La2ZnIn (P4/mmm), (110) surface plane, 10.6 Å thick film
functional: r²SCAN
remark: doubtful: the cells may differ in a second way, such as a distortion that only some of them made, so their differences needn't come from the stated change
mean density of states in a window of roughly ±0.2 eV centred on EF: 0.804 states/eV per atom

Fe2Rh6B (Fm-3m), (111) surface plane, 4.5 Å thick film
functional: r²SCAN
mean density of states in a window of roughly ±0.2 eV centred on EF: 0.946 states/eV per atom
electron spin polarization in an energy window around EF: -28.45 %
max. atomic spin moment ms: 3.526 μ_B

Sc3CoIn2 (P4/mmm), (110) surface plane, 9.0 Å thick film
functional: HSE06
mean density of states in a window of roughly ±0.2 eV centred on EF: 0.418 states/eV per atom
electron spin polarization in an energy window around EF: -24.83 %
max. atomic spin moment ms: 1.795 μ_B

Mg2BiN (R-3m), (11-20) surface plane, 9.9 Å thick film
functional: r2SCAN+D4
mean density of states in a window of roughly ±0.2 eV centred on EF: 0.341 states/eV per atom